{"formula": "intermetallic IrCo2PdGa4", "sg": "R-3m", "xc": "PBEsol", "shear sound speed (polycrystalline) [km s⁻¹]": 2.227, "elastic Debye temperature θD [K]": 318.5}
{"formula": "Cs2ZnI4", "sg": "P21/m", "xc": "PBEsol", "shear sound speed (polycrystalline) [km s⁻¹]": 0.938, "elastic Debye temperature θD [K]": 87.45}
{"formula": "Hf3TaSiGe", "sg": "Aem2", "xc": "PET-OMat-S (machine-learned potential)", "shear sound speed (polycrystalline) [km s⁻¹]": 2.819, "elastic Debye temperature θD [K]": 352.3}
{"formula": "manganese zinc fluoride (MnZnF4)", "sg": "Pnc2", "xc": "HSE06", "remark": "not the ground state", "shear sound speed (polycrystalline) [km s⁻¹]": 2.616, "elastic Debye temperature θD [K]": 379.1}